Simulation summary

crystal; space group; system; method; remark; result
homogeneous gas reaction in which Ru(CH₂CHCHCH₂)(CO)₂ oxidatively adds SiH₂Cl₂ to afford RuH(CH₂CHCHCH₂)(SiHCl₂)(CO)₂; -; -; ωB97M-V//ωB97X-D3(BJ); "this method missed its lab check on activation energies; a far lower saddle may exist"; 298 K enthalpy of the transition structure for elementary step 2 of 2 on the singlet PES relative to infinitely separated reactants 13.8 kJ/mol
silver; Fm3̄m; pair of substitutional Ga and In atoms on the Ag sublattice, 5.04 Å pair in a 108-site cell, parent sites 5.03 Å apart, 2 host atoms common to both first shells; RPBE on rescaled r2SCAN geometries; the same calculation in r2SCAN missed its lab check on indium's pairs in Cu and Ag; pair binding energy (positive when binding is favorable) 0.015 eV
gaseous SiF2(NEt2); -; name: (diethylamido)difluorosilicon; PBE0-D3(BJ)//ωB97X-D3(BJ); not checked against measurements; "vertical IP 8.02 eV; adiabatic ionization potential 7.01 eV; electron affinity at the fixed neutral geometry 0.74 eV; adiabatic electron affinity Eea 1.66 eV; anion VDE 2.54 eV"
vapor-phase C₂F₅Br splitting into neutral CF₂Br and CF₃ fragments; -; parent molecule: bromopentafluoroethane; PBE0-D3(BJ)//ωB97X-D3(BJ); not checked against measurements; BDE at 0 K 3.67 eV
model native oxide of Cu: Cu₂O(100), bridging OH coverage 5.6 per nm²; -; reaction O-H* + HfCpCl3 → O-HfCl3* + CpH (HfCpCl3 = trichloro(cyclopentadienyl)hafnium), surface cell area 1.43 nm², p = 10 Pa; transition-state theory on HSE06-D3(BJ)//r2SCAN+rVV10; "r2SCAN+rVV10 missed its lab check on sticking probabilities; includes a rearrangement of the surface; with estimated vibrations"; log10(k/s⁻¹) from the adsorbed state at 250 °C 3.3
Ga-doped layered hexagonal Al₀.₆₇Sc₀.₃₃N (16.7% of cation sites, layers held flat); -; epitaxial constraint: wurtzite-phase (0001), biaxial strain +3%, single quasirandom configuration, Al₂₄Sc₁₆Ga₈N₄₈; r2SCAN+rVV10; -; "cell volume normalised by the number of cation sites 21.75 Å³; c/a ratio 1.315; average in-plane normal stress, (σ1 + σ2)/2, tension positive -8.2 GPa"
the aqueous cleavage of the Si-O bond of Si(OH)3-OGe(OH)3 (a cluster model of SiGe's oxide) by HF2⁻; -; 3 further explicit waters, etchant at 1 mol/L, associative path; ωB97M-V/SMD//B3LYP-D4; this method missed its lab check; "G_rel of the reactant complex (RC) at 25 °C, with the infinitely separated reactants set to zero 4.8 kJ/mol; Gibbs free energy difference ΔG at 25 °C of transition state 1 (Si-F formation accompanied by H transfer) with respect to the sum of the isolated reactants 42.6 kJ/mol; ΔG(INT1, adduct) at 25 °C relative to separated reactants 14.3 kJ/mol; Gibbs free energy of the second transition state (H transfer) relative to the separated reactants at 25 °C 30.6 kJ/mol; relative Gibbs energy of the adduct INT2 (25 °C, separated reactants as zero) 25.6 kJ/mol; Gibbs free energy of TS3 (Si-O bond cleavage) relative to the separated reactants at 25 °C 28.5 kJ/mol"
a-HfO₂ with a surface OH coverage of 6.7 per nm²; -; "reaction O-H* + HfCp(NMe2)3 → O-Hf(C5H5)(NMe2)2* + HNMe2 (HfCp(NMe2)3 = (cyclopentadienyl)tris(dimethylamido)hafnium) at a full inhibitor layer of trichloro(propyl)silane (bound by Si(nPr)Cl3 + H* → SiC3H7Cl2* + HCl; 2.5 per nm²), less one molecule per cell,, surface cell area 1.19 nm², p = 10 Pa"; transition-state theory on r2SCAN+rVV10; "not checked against measurements; a surface atom is drawn up, over an unknown barrier; from a constrained structure, not a true saddle; one patch of a glass that a learned potential made; the top may be a constrained point on the way into the layer; with estimated vibrations"; "lg(r_net / s⁻¹) per site, competing pathways excluded, T = 150 °C -12.7; lg(r_net / s⁻¹) per site, competing pathways excluded, T = 250 °C -11.6; lg(r_net / s⁻¹) per site, competing pathways excluded, T = 350 °C -10.9"
a-SiO₂ with a surface OH coverage of 4.1 per nm²; -; acetic acid adsorbed, surface cell area 1.45 nm², p = 10 Pa; transition-state theory on r2SCAN+rVV10; "not checked against measurements; one patch of a glass that a learned potential made; the slab has a lower form"; log10 of the equilibrium site occupancy (fraction of sites) by the intact molecule at 250 °C, neglecting reactions -3.7
an isolated pair of neutral Ar and Co atoms; -; lowest electronic state found; scalar-relativistic r2SCAN; -; "energy of the HOMO with the atoms 0.2 Å apart -4.14 eV; energy of the HOMO with the atoms 0.25 Å apart -4.12 eV; energy of the HOMO with the atoms 0.3 Å apart -2.91 eV; energy of the HOMO with the atoms 0.35 Å apart -2.54 eV; energy of the HOMO with the atoms 0.4 Å apart -2.33 eV; energy of the HOMO with the atoms 0.45 Å apart -2.15 eV"
amorphous-phase InGaZnO₄; -; "O atom (neighbours Ga at 1.90 Å (which has 4 O), Ga at 1.91 Å (4 O), Zn at 2.06 Å (4 O); 2.42 Å from the defect) at interstitial H (charge 0; as H on metal; nearest metals Zn at 1.6 Å, In at 2.0 Å, Zn at 2.5 Å, Zn at 2.7 Å and Ga at 3.0 Å)"; LAK on r2SCAN geometries; "a learned potential made the glass; the structure isn't a minimum in HSE06; this form is never the stable one in HSE06"; "s-like net spin within the atom's PAW radius 0.004 electrons; p-orbital spin population in the atom's PAW sphere 0.112 electrons"
CaGaN; P4/nmm; r2SCAN-optimized geometry; HSE06 + Boltzmann transport with a constant mean free path; "the same calculation in r2SCAN missed its lab check; so anisotropic that a polycrystal's value can lie far from the mean"; "1/(e·abs(mean RH)) at 295 K 1.02 ×10²² cm⁻³; carrier Hall mobility normalised to a mean free path of 1 nm at 295 K 2.43 cm²/(V s)"
gas-phase reaction [SnBr2]2 → 2 SnBr2; -; -; a collision-limit estimate on r2SCAN-D4//PBE0-D3(BJ); not checked against measurements; "log10 of an upper bound on the high-pressure rate constant in s⁻¹ at 200 °C 7.1; log10 of an upper bound on the high-pressure rate constant in s⁻¹ at 300 °C 9.2; log10 of an upper bound on the high-pressure rate constant in s⁻¹ at 400 °C 10.6"
an intermediate of the gas-phase ligand exchange ZnCl2 + AlI3 → ZnClI + AlClI2; -; singlet, with both the old and the new bonds; PW6B95-D3(BJ)//ωB97X-D3(BJ); not checked against measurements; 298 K enthalpy referenced to the isolated reactants -137.2 kJ/mol
clean (0001) surface of ruthenium; -; reaction WCl5 → WCl3* + Cl* + Cl* (in which further bonds part too), surface cell area 1.01 nm², p = 10 Pa; transition-state theory on optB88-vdW//r2SCAN+rVV10; "r2SCAN+rVV10 missed its lab check on sticking probabilities; other bonds change too"; "lg(r_net / s⁻¹) per site, competing pathways excluded, T = 150 °C 4.1; lg(r_net / s⁻¹) per site, competing pathways excluded, T = 250 °C 4.1; lg(r_net / s⁻¹) per site, competing pathways excluded, T = 350 °C 4.0; lg(r_net / s⁻¹) per site, competing pathways excluded, T = 450 °C 3.9"
H-passivated 4H-SiC(0001̄) surface with bilayer steps; -; reaction SiH2(g) + H* → SiH3* (insertion in a surface bond) at a surface Si atom at a step's edge, cell cross-section 2.62 nm² parallel to the surface; transition-state theory on rev-vdW-DF2//r2SCAN+rVV10; not checked against measurements; "common logarithm of the rate constant in s⁻¹ for the adsorbed reactant to cross the barrier at 1100 °C 11.8; common logarithm of the rate constant in s⁻¹ for the adsorbed reactant to cross the barrier at 1350 °C 11.9; common logarithm of the rate constant in s⁻¹ for the adsorbed reactant to cross the barrier at 1600 °C 12.0"
hydrolysis of the Si–Cl bond in Si(SiH₃)₃–Cl (a cluster model of halogen-etched silicon) in aqueous solution; -; associative pathway in pure water, 3 extra explicit H2O; LC-ωPBE-D3(BJ)/SMD//B3LYP-D4; "this method missed its lab check; no saddle was found, so a constrained structure stands in for it"; activation free energy from the separated reactants to the first transition state (Si–O bond formation) at 25 °C 25.4 kJ/mol
gas-phase dissociative electron attachment e⁻ + InH2(NMe2) → InH2 + NMe2⁻; -; -; ωB97M-V//ωB97X-D3(BJ); not checked against measurements; 0 K thermochemical limit for the reaction 2.23 eV
Σ61 (954)[-111] symmetric tilt grain boundary in bcc W; -; -; DFT (r2SCAN); this method missed its lab check; "grain boundary energy 1.938 J/m^2; area-normalised excess volume 0.17 Å"
sinoite (disilicon dinitride oxide); -; Fe on the Si site (FeSi), charge 0, spin 2, about C1 symmetry, nucleus: N with 2 Si at 1.70 Å and 1 Fe at 1.88 Å, 1.88 Å from the atom with the most spin; r2SCAN on HSE06 geometries; in a test radical the isotropic part was over 25% off the all-electron value; "¹⁴N isotropic hyperfine coupling constant 9.74 MHz; ¹⁴N anisotropic hyperfine constant b (A∥ = a + 2b) -1.28 MHz"
m-zirconia; -; N interstitial (Nᵢ), energetically preferred configuration in each charge state; DD-r2SCAN; not checked against measurements; "lowest principal elastic dipole moment at charge -1 and EF = Ev (positive sign: defect expands the lattice) 5.2 eV; intermediate principal value of the elastic dipole tensor (positive = expansive) for charge state -1, Fermi level at the VBM 7.2 eV; highest elastic dipole principal value for the defect with charge -1, Fermi level at the top of the valence band (expansion positive) 9.6 eV"
Mo(110) slab with a p(2×1) array of O adatoms in threefold-coordinated hollows (½ monolayer); -; "surface Mo atom (bonded to H, O and 10 Mo; 1.1 Å below the adsorbate-free surface's top heavy atom) beside intact adsorbed SiHMe3, at a coverage of 0.89/nm²"; r2SCAN+rVV10; at best metastable, as a reacted form is lower; "molybdenum–hydrogen bond length 1.99 Å; molybdenum–oxygen bond length 2.06 Å; d_min(Mo–Mo) 2.61 Å; Mo-Mo bond length (max) 3.21 Å"
the reaction BHI2* → BI2* + H* on Cu(111); -; -; r2SCAN+rVV10//rev-vdW-DF2; not checked against measurements; reaction energy E_rxn, non-interacting separate adsorbates -0.85 eV
half-Heusler MgPdSb; F-43m; averaged over orientations, single crystal with fully diffuse surfaces; r2SCAN + a Boltzmann size-effect model; "not checked against measurements; its bulk resistivity comes from a calculation that missed its lab check"; "ρ_film (5 nm, 295 K) 21.1 μΩ·cm; ρ_film (10 nm, 295 K) 15.8 μΩ·cm; ρ_film (20 nm, 295 K) 12.9 μΩ·cm; ρ_film (50 nm, 295 K) 11.2 μΩ·cm"